{"formula": "Ga4In2Te3S3", "case": "2D slab", "xc": "PBEsol", "remark": "doubtful", "ionization potential [eV]": 5.49}
{"formula": "MnTl2SiSe4", "sg": "I-42m", "case": "(100) face, 7.9 Å slab", "xc": "r2SCAN", "remark": "not the ground state", "ionization potential [eV]": 5.62}
{"formula": "ScBN2", "sg": "C2/m", "case": "(001) face, 14.6 Å slab", "xc": "r2SCAN", "ionization potential [eV]": 4.24}
{"formula": "AlScY2O6", "sg": "R-3", "case": "(11-20) face, 5.5 Å slab", "xc": "PBEsol", "ionization potential [eV]": 6.08}
{"formula": "YIrO4", "sg": "P21/c", "case": "(001) surface, 7.2 Å film", "xc": "HSE06", "ionization potential [eV]": 5.55}
{"formula": "MnYCsBr6", "sg": "P312", "case": "(11-20) face, 3.5 Å slab", "xc": "PBEsol", "ionization potential [eV]": 5.49}
{"formula": "In5N3P2", "sg": "R3m", "case": "(11-20) face, 7.5 Å slab", "xc": "optPBE-vdW", "ionization potential [eV]": 5.38}
{"formula": "Al2InSb3", "sg": "Imm2", "case": "(010) face, 13.3 Å slab", "xc": "TPSS", "ionization potential [eV]": 4.74}
{"formula": "SiC", "sg": "Cm", "case": "(010) face, 5.9 Å slab", "experimental value": "SiC (phase not stated): ionisation energy = 6.5 eV (approximate value)", "xc": "WC", "ionization potential [eV]": 4.81}
{"formula": "SrSeO4", "sg": "I41/a", "case": "(001) face, 9.1 Å slab", "xc": "HLE17", "ionization potential [eV]": 9.00}
{"formula": "CdHg2S2Se", "sg": "Cmc21", "case": "(010) surface, 7.3 Å film", "xc": "PBEsol+D3(BJ)", "ionization potential [eV]": 5.48}
{"formula": "YInO3", "sg": "Pnma", "case": "(001) surface, 5.5 Å film", "xc": "r²SCAN+D3(BJ)", "ionization potential [eV]": 6.13}